Simulation summary

Q: What does r²SCAN give for an O atom (bonded to 2 In and 2 Zn; 3.17 Å from the defect) at an O vacancy holding one H (charge -1; as H on metal; the missing O was bonded to 2 In and 2 Zn; nearest metals Zn at 2.0 Å, In at 2.0 Å, Zn at 2.2 Å, In at 2.4 Å and Zn at 3.1 Å) in a-InGaZnO (In:Ga:Zn = 5:1:6) (remark: not checked against measurements; a learned potential made the glass; it may ionize in a larger cell; metals trap two of the electrons, and in HSE06 such forms are almost never as stable as charge +1; without the cell's charged background, about 0.2 eV higher per unit of positive charge; with the core hole its sign may differ)?
A: The initial-state O 1s core-level binding energy shift relative to the O average in the defect-free film is -0.09 eV and the initial-state O 1s core-level shift (CLS) from the same atom's binding energy in the pristine structure is 0.09 eV.

Q: What does r²SCAN give for an O atom (bonded to 1 In and 2 Ga; 3.55 Å from the defect) at interstitial H (charge +1; as a hydroxyl; nearest metals Ga at 2.5 Å, Ga at 2.6 Å, In at 2.8 Å, Ga at 2.8 Å and In at 2.9 Å) in a-InGaO (In:Ga = 1:5) (remark: not checked against measurements; a learned potential made the glass; without the cell's charged background, about 0.2 eV higher per unit of positive charge; with the core hole its sign may differ)?
A: The initial-state O 1s core-level binding energy shift relative to the O average in the defect-free film is 0.22 eV and the initial-state O 1s core-level shift (CLS) from the same atom's binding energy in the pristine structure is 0.08 eV.